(010) orthorhombic NiGe surface, 5.1 Å slab / LDA / mean nearest-neighbour distance: 2.283 angstrom / z_max − z_min of the slab's atomic positions: 3.333 angstrom / shortest interatomic distance d_min: 2.281 angstrom
(010) orthorhombic YScInN₃ surface in No. 44, 4.7 Å slab / PBE / mean nearest-neighbour distance: 2.256 angstrom / z_max − z_min of the slab's atomic positions: 2.606 angstrom / shortest interatomic distance d_min: 2.153 angstrom
(110) tetragonal HfTiN₂ surface in No. 123, 4.4 Å slab / PBEsol / mean nearest-neighbour distance: 2.102 angstrom / z_max − z_min of the slab's atomic positions: 2.313 angstrom / shortest interatomic distance d_min: 2.086 angstrom
Ta2NbWMo2 in Cmm2, (010) surface, 9.2 Å film / PBEsol / mean nearest-neighbour distance: 2.711 angstrom / z_max − z_min of the slab's atomic positions: 6.902 angstrom / shortest interatomic distance d_min: 2.668 angstrom
(11-20) rhombohedral IrAl₃ surface in No. 166, 7.2 Å slab / r²SCAN / mean nearest-neighbour distance: 2.563 angstrom / z_max − z_min of the slab's atomic positions: 5.742 angstrom / shortest interatomic distance d_min: 2.448 angstrom
(11-20) hexagonal TiP surface in No. 194, 5.2 Å slab / PBEsol / mean nearest-neighbour distance: 2.349 angstrom / z_max − z_min of the slab's atomic positions: 3.858 angstrom / shortest interatomic distance d_min: 2.301 angstrom
(100) tetragonal VCoCu surface in No. 107, 7.5 Å slab / PBE / mean nearest-neighbour distance: 2.385 angstrom / z_max − z_min of the slab's atomic positions: 6.278 angstrom / shortest interatomic distance d_min: 2.301 angstrom
trigonal WSeTe in No. 164, sheet, layer count 1 / r2SCAN+D3(BJ) / mean nearest-neighbour distance: 2.603 angstrom / thickness excluding van der Waals radii: 3.470 angstrom / length of lattice vector a: 3.419 angstrom
(010) orthorhombic Ru₂NiAl₃ surface in No. 65, 12.3 Å slab / PBEsol / mean nearest-neighbour distance: 2.514 angstrom / z_max − z_min of the slab's atomic positions: 10.33 angstrom / shortest interatomic distance d_min: 2.467 angstrom
(100) tetragonal Pb₃SSeTe surface in No. 107, 6.5 Å slab / PBEsol / mean nearest-neighbour distance: 2.784 angstrom / z_max − z_min of the slab's atomic positions: 4.601 angstrom / shortest interatomic distance d_min: 2.534 angstrom
(100) tetragonal HfO₂ surface in No. 137, 3.6 Å slab / PBE / mean nearest-neighbour distance: 2.003 angstrom / z_max − z_min of the slab's atomic positions: 1.902 angstrom / shortest interatomic distance d_min: 2.003 angstrom
(0001) A-La₂O₃ surface, 6.0 Å slab / PBEsol / mean nearest-neighbour distance: 2.406 angstrom / z_max − z_min of the slab's atomic positions: 4.150 angstrom / shortest interatomic distance d_min: 2.334 angstrom